r2SCAN ΔSCF run on melt-quenched amorphous InGaZnO4 (quench rate 270 K/ps), Zn atom (neighbours O at 1.92, 1.97, 1.99 and 2.03 Å; nearest metal Zn at 2.96 Å), defect-free, quenched sample 3 (remark: not checked against measurements; a learned potential made the glass) finished: Zn 2p core-level binding energy shift relative to the Zn average in the defect-free film = -0.03 eV